- trigonal Mg2SiO4 (space group P-3m1, no. 164), under 7.5 GPa: SCAN (remark: doubtful: it includes the strain energy of another functional's geometry) relative enthalpy ΔH vs. the Pnma polymorph 69.46 meV atom⁻¹
- PtSi (space group F-43m), at 12 GPa: PET-MAD-S 1.6 (machine-learned potential) relative enthalpy ΔH vs. the Pnma polymorph 587.9 meV atom⁻¹
- cubic PdSi (space group Pm-3m, no. 221), under 1.5 GPa: PET-OMat-S (machine-learned potential) relative enthalpy ΔH vs. the Pnma polymorph 236.6 meV atom⁻¹